First-principles data

When O in an interstitial site at the commensurate B20 CoSi(001)/TiN(111) interface with N termination on the TiN side (most stable interstitial site, one solute atom per 1.15 nm², matched at 6:15 surface cells, rotated by 0°, TiN strained by 1.5% and -2.4%) is calculated with DFT (r2SCAN) (remark: not checked against measurements; an idealized interface, with no sites tried inside the TiN; may not be fully relaxed; the host has moments that may be an artifact; the interface was relaxed in a higher electronic state), the ΔE_seg (bulk interstitial reference in CoSi, negative = segregation favored) is -3.32 eV. We ran a mean-field microkinetic model on r²SCAN+rVV10//rev-vdW-DF2 (worse than guessing on published processes) on ABC-type thermal ALD of Ru on Ru(0001) with CpRu(CO)2Et (A), NH3 (B) and H2 (C) (doses: 10 Pa for 2 s then 100 Pa for 10 s then 100 Pa for 10 s, with 5 s purges) (remark: this model missed its lab check; the model has no sink for the precursor's carbon, so any that stays limits growth; no growth of Ru, with solid C favoured; that may be false, as this functional puts deposition too far uphill) and found that its net growth per cycle (GPC) of Ru at 200 °C is 0.00 atoms/nm² and its net growth per cycle (GPC) of Ru at 300 °C is 0.00 atoms/nm². When the reaction In* + 3 F* + HI(g) → In vacancy + InF2I(g) + HF(g) at a top In atom (originally bonded to 3 O and 3 F) on fluorinated (111) facet of bixbyite In2O3 carrying 3.4 F per square nanometre (1.78 nm² cell) is calculated with r²SCAN+rVV10 (remark: this method missed its lab check on which materials etch), the energy change of the overall reaction per etched atom is 5.59 eV. We ran transition-state theory with Eckart tunneling on ωB97M-V//ωB97X-D3(BJ) on the gas-phase reaction WCl5 + Si(OH)(NH2)3 → W(OSi(NH2)3)Cl4 + HCl (second reactant: a molecular model of a silanol on nitride; surface modeled: silicon nitride) (remark: not checked against measurements; overstated, as the saddle lies below the reactants; strong spin-orbit coupling is left out) and found that its log₁₀ of the second-order rate constant (cm³ molecule⁻¹ s⁻¹) in the infinite-pressure limit at 100 °C is -11.8, its log₁₀ of the second-order rate constant (cm³ molecule⁻¹ s⁻¹) in the infinite-pressure limit at 200 °C is -12.5, its log₁₀ of the second-order rate constant (cm³ molecule⁻¹ s⁻¹) in the infinite-pressure limit at 300 °C is -13.0 and its log₁₀ of the second-order rate constant (cm³ molecule⁻¹ s⁻¹) in the infinite-pressure limit at 400 °C is -13.3. When a surface Ir atom (bonded to H and 9 Ir; 1.2 Å below the adsorbate-free surface's top heavy atom) beside intact adsorbed SiMe3(NMe2) on Ir(111)-(2×2)-O (θ = 1/4, fcc sites) (coverage 0.98 per nm²) is calculated with r²SCAN+rVV10 (remark: at best metastable, as a reacted form is lower), the r(Ir-H) is 1.79 Å, the lower end of the Ir–Ir bond-length range is 2.70 Å and the Ir-Ir bond length (max) is 2.72 Å. We ran r²SCAN on r²SCAN+rVV10 geometries on a Cl atom (in Cl2Zr; bonded to Zr; one of 2 alike) of reacted ZrCl4 (split into Cl2Zr (on Si) and 2 × Cl (on Si)) on clean (100) surface of silicon with p(2×2) ordering of buckled dimers (coverage 0.85 per nm²) (remark: other products may be lower) and found that its Bader effective charge of chlorine in the ground state is -0.58 e, its final-state partial charge on Cl from Bader analysis, including the charge of the core hole is 0.09 e, its Bader electrons gained by the adsorbate upon core-hole creation (overestimates the charge transfer) is 0.45 and its difference between the highest and lowest initial-state Cl 2p3/2 shifts of like atoms is 0.28 eV. We ran DFT (r2SCAN) on monoclinic (P21/c) ZrO2 with Dy on 18.8% of the cation sites and compensating vacancies on 4.69% of the O sites (stress-free, one quasi-random Zr26Dy6O61 cell) (remark: not checked against measurements; 4f levels left out) and found that its computed electronic band gap (counting any defect levels) is 4.1 eV. We ran collision-limit rate theory on PBE0-D3(BJ)//ωB97X-D3(BJ) on the gas-phase ligand exchange Ti(N(CH3)2)4 + AlH(CH3)2 → TiH(N(CH3)2)3 + Al(N(CH3)2)(CH3)2 (remark: not checked against measurements; no saddle was found, and the real rate may be far lower) and found that its upper bound on log10(k∞/cm³ molecule⁻¹ s⁻¹) at 100 °C is -10.5, its upper bound on log10(k∞/cm³ molecule⁻¹ s⁻¹) at 200 °C is -10.3, its upper bound on log10(k∞/cm³ molecule⁻¹ s⁻¹) at 300 °C is -10.1 and its upper bound on log10(k∞/cm³ molecule⁻¹ s⁻¹) at 400 °C is -10.0. We ran DFT (r2SCAN) on an In atom (neighbours O at 2.06, 2.23, 2.23, 2.25, 2.26 and 2.38 Å; nearest metal Zn at 3.00 Å; 2.68 Å from the defect) at interstitial H (charge 0; as H on metal; nearest metals Zn at 1.7 Å, Zn at 1.8 Å, In at 2.3 Å, In at 2.7 Å and Zn at 3.5 Å) in amorphous indium-zinc oxide (1:2 In:Zn) (remark: a learned potential made the glass; this form is never the stable one in HSE06) and found that its s-like net spin within the atom's PAW radius is -0.001 electrons, its atomic p spin population (PAW sphere) is -0.002 electrons and its local d spin magnetization in the PAW sphere is -0.001 electrons. We ran transition-state theory on HSE06-D3(BJ)//r²SCAN+rVV10 on the reaction N-H* + SiH2I2 → N-SiH2I* + HI on amorphous Si3N4 with 4.3×10¹⁴ cm⁻² NH2 and 4.3×10¹⁴ cm⁻² NH (1.16 nm² cell, gas at 10 Pa) (remark: r2SCAN+rVV10 missed its lab check on sticking probabilities; its edge-sharing tetrahedra may be unusually reactive; one patch of a glass that a learned potential made; the adsorbed molecule has a nearly broken bond; the slab has a lower form) and found that its Arrhenius activation energy Ea with the adsorbed state as initial state, T = 250 °C is 0.44 eV and its log10(k/s⁻¹) from the adsorbed state at 250 °C is 7.5. We ran LAK on r²SCAN geometries on an O atom (bonded to 2 In and 2 Ga; 3.06 Å from the defect) at an O vacancy (charge 0; the missing O was bonded to 2 In and 1 Ga; nearest metals Ga at 1.6 Å, In at 2.2 Å, In at 2.6 Å, Ga at 3.0 Å and In at 3.6 Å) in amorphous indium-gallium oxide (3:1 In:Ga) (remark: such values missed their lab check; a learned potential made the glass) and found that its C_Q(¹⁷O) is -2.52 MHz. When MoCl5 adsorbed on a full inhibitor layer of trimethoxy(propyl)silane (bound by Si(nPr)(OMe)3 + H* → SiC5H13O2* + CH4O; 2.8 per nm²) on amorphous SiO2 film surface with an areal OH density of 4.1/nm² (1.45 nm² cell, gas at 10 Pa) is calculated with transition-state theory on rev-vdW-DF2//r²SCAN+rVV10 (remark: not checked against measurements; one patch of a glass that a learned potential made; the slab has a lower form; with estimated vibrations), the log10 of the equilibrium fractional coverage by the intact molecule at 400 °C, ignoring reactions is -10.0. When gaseous AlH(OSiMe3) (name: hydrido(trimethylsiloxo)aluminium) is calculated with ωB97M-V without VV10//ωB97X-D3(BJ), the dipole moment is 0.84 D. When Cr_Hf in free-standing monolayer 1T-HfS2 is calculated with r²SCAN+rVV10 (remark: depends on the cell's size; the carrier is lower when delocalised; one charge is never the lowest in HSE06 (negative U); such values missed their lab check), the (1+/0) level relative to the valence band maximum is -0.50 eV, the (1+/0) level's depth below the conduction band minimum is 2.13 eV and the defect level ε(+1/0) with respect to the vacuum level is -7.21 eV. When the F_O defect in a-In-Ga-Zn-O with a cation ratio of In:Ga:Zn = 1:3:6 (mean over sites) is calculated with DD-PBE0 (remark: a learned potential made the glass; not checked against measurements), the reaction energy for filling the oxygen vacancy with ½F2 (charge state 0 → +1, Fermi level at the CBM, negative if favorable) is -3.78 eV and the reaction energy for filling the oxygen vacancy with ½F2 (charge state +2 → +1, Fermi level at the CBM, negative if favorable) is -5.12 eV. We ran scalar-relativistic PBE0 on the isolated neutral Rb–Hg diatomic system (lowest electronic state found, head-on collision, by centre-of-mass energy) (remark: not checked against measurements) and found that its minimum interatomic separation R_min in a collision at 1 eV is 2.673 Å, its minimum interatomic separation R_min in a collision at 3 eV is 2.306 Å, its minimum interatomic separation R_min in a collision at 10 eV is 1.883 Å, its minimum interatomic separation R_min in a collision at 30 eV is 1.546 Å, its minimum interatomic separation R_min in a collision at 100 eV is 1.225 Å and its minimum interatomic separation R_min in a collision at 300 eV is 0.968 Å. When bond scission in adsorbed MoO(N(CH3)2) yielding the adsorbates MoO and N(CH3)2 on the Mo(111) facet is calculated with RPBE//rev-vdW-DF2, the activation energy (Ea) relative to the adsorbed reactant state is 0.44 eV. We ran r²SCAN+rVV10//rev-vdW-DF2 on SiH3Cl on Si-terminated tetragonal MoSi2(112) (remark: the same calculation in rev-vdW-DF2 missed its lab check on binding energies) and found that its free energy of adsorption with harmonic vibrational contributions at 200 °C and 10 Pa is 0.73 eV, its free energy of adsorption with harmonic vibrational contributions at 300 °C and 10 Pa is 0.94 eV and its free energy of adsorption with harmonic vibrational contributions at 400 °C and 10 Pa is 1.15 eV. We ran DD-PBE0 on an interstitial N2 molecule in amorphous Ga-Zn oxide (Ga:Zn = 5:1) (at a site beside a void where it rests at charge 0 as an N2 molecule, with N bonded to no metal, and N bonded to Zn at 2.44 Å, Fermi level at the conduction band minimum, against N2 gas) (remark: a learned potential made the glass; not checked against measurements; without dispersion; one site in one model) and found that its E_f (q = 0) is 1.97 eV. We ran HSE06-D3(BJ)//r²SCAN+rVV10 with a ωB97M-V cluster correction on the etch step (*Si)SiF3 + HF(g) → *SiH + SiF4(g) (HF breaking the last Si-Si back bond; once the site has reacted with 2 HF) on Si0.5Ge0.5(100)(2×1) with two H per dimer (one on each atom) (at the Si that starts bonded to F at 1.58, F at 1.59, F at 1.59 and Si at 2.33 Å, whose 2.33 Å bond breaks, 1.22 nm² cell) (remark: r2SCAN+rVV10 missed its lab check on barriers; one random arrangement of the alloy) and found that its activation barrier relative to the adsorbed reactants is 1.63 eV and its barrier height relative to the separated reactants is 1.41 eV. We ran PBEsol ΔSCF on r²SCAN+rVV10 geometries on a Cl atom (bonded to Mo, and to Hf of the surface; one of 2 alike) of intact adsorbed MoO2Cl2 on bare m-HfO2(-111) surface (coverage 0.76 per nm²) (remark: not checked against measurements) and found that its ΔEB(Cl 2p3/2) relative to Mo-bonded Cl in MoO2Cl2 gas is -2.63 eV. When a Ga atom (bonded to 4 O; 3.07 Å from the defect) at interstitial H (charge -1; as a hydroxyl; nearest metals Ga at 2.5 Å, Ga at 2.6 Å, In at 2.8 Å, Ga at 3.1 Å and Ga at 3.1 Å) in amorphous indium gallium zinc oxide with an atomic ratio of In:Ga:Zn = 2:1:1 is calculated with DFT (r2SCAN) (remark: such values missed their lab check; a learned potential made the glass; it may ionize in a larger cell; metals trap two of the electrons, and in HSE06 such forms are almost never as stable as charge +1; includes a lasting rearrangement of the glass), the ⁷¹Ga quadrupole coupling C_Q (eQV_zz/h) is 6.5 MHz and the asymmetry parameter η of the electric field gradient tensor is 0.12. We ran rev-vdW-DF2 on CH3CCHCCH* dissociation into CH3CCHC* and CH* on the Ni/Si-terminated NiSi(111) surface (remark: this method missed its lab check) and found that its activation energy (Ea) relative to the adsorbed reactant state is 1.70 eV. We ran r²SCAN on HSE06 geometries on B on Ga's site next to interstitial N in wurtzite GaN [P63mc] (charge +2, spin 1/2, about Cs symmetry) and found that its total boron spin population is -0.01 electrons, its total gallium spin population is 0.10 electrons and its total nitrogen spin population is 0.91 electrons. When the (0001) surface of 4H-polytype SiC after F displaces 6.1 OH per nm² from an adlayer of one OH on each top Si (0.98 nm² cell) is calculated with r²SCAN+rVV10 (remark: on the hexagonally stacked one of this polytype's two terraces; the starting surface has a lower form; this method missed its lab check on level shifts), the vacuum level offset between the modified and unmodified surfaces (modified minus unmodified), referenced to the bulk-like region of the slab is 0.87 eV. When the gas-phase dissociative ionization e⁻ + RhF2(OH) → RhF2⁺ + OH + 2 e⁻ is calculated with ωB97M-V//ωB97X-D3(BJ) (remark: not checked against measurements), the Eth (thermochemical, 0 K) is 12.60 eV. When Al(iPr-amd)Cl adsorbed on Al/Ni-terminated NiAl(110) (iPr-amd: N,N'-diisopropylacetamidinate) is calculated with rev-vdW-DF2, the total net Bader charge summed over the adsorbate atoms is 0.41 e, the adsorbate-induced work function change, one adsorbate per 1.64 nm² is -0.89 eV and the highest harmonic vibrational frequency of the adsorbate is 3063 cm^-1. We ran r²SCAN+rVV10 on a 6-atom Au cluster on W(110) (lowest flat-lying form) and found that its shortest Au-Au distance in the cluster is 2.88 Å, its min. distance to a surface tungsten atom is 2.65 Å, its net atomic charge summed over the cluster, Bader method is -2.88 e, its Hirshfeld net spin population N↑ − N↓ of the cluster is 0.0 μ_B and its adhesion energy relative to the free cluster frozen in its supported geometry (positive = bound) is 16.07 eV. When the loss of one O atom from adsorbed HCOOH to the Rh(111) surface, leaving CHOH* and O*, at a chlorine precoverage of 6.0 atoms per nm² (1.01 nm² cell) is calculated with harmonic transition-state theory on rev-vdW-DF2 (remark: this method missed its lab check on clean surfaces' barriers), the log10 kf(200 °C) in s⁻¹ is -4.3, the log10 kf(300 °C) in s⁻¹ is -1.4, the log10 kf(400 °C) in s⁻¹ is 0.5, the log10 of the reverse rate coefficient in s⁻¹ per surface site at 300 °C, for unit coverages of the reacting species is 5.9 and the log10 of the reactive sticking probability at 300 °C, assuming no blocking by the layer is -12.6. We ran ωB97M-V//ωB97X-D3(BJ) on gaseous Al(vinyl)Cl (name: chloro(vinyl)aluminium) and found that its aluminum 3s content of the orbital vacated by vertical electron removal is 36 %, its aluminum 3p content of the orbital vacated by vertical electron removal is 32 %, its carbon 2p content of the orbital vacated by vertical electron removal is 10 %, its chlorine 3p content of the orbital vacated by vertical electron removal is 10 %, its weight of the vertical-ionisation hole orbital outside the span of the occupied free-atom shells is 7 % and its r_rms (ionized orbital, vertical ionization) is 1.8 Å. When tetragonal Hf0.5Zr0.5O2 (P42/nmc) whose O sites are 3.12% vacant, uncompensated (stress-free, one quasi-random Hf16Zr16O62 cell) is calculated with r²SCAN+rVV10, the density is 8.313 g/cm^3 and the effective polar vibrational mode frequency is 180 cm^-1. We ran r²SCAN with semicore states on a Ga atom (bonded to 4 O at 1.82 to 1.88 Å) in amorphous In-Ga-Zn oxide (In:Ga:Zn = 3:1:2) (defect-free, quenched sample 7) (remark: such values missed their lab check; a learned potential made the glass; the sign means little, as η is near 1) and found that its ⁷¹Ga quadrupole coupling C_Q (eQV_zz/h) is -13.9 MHz.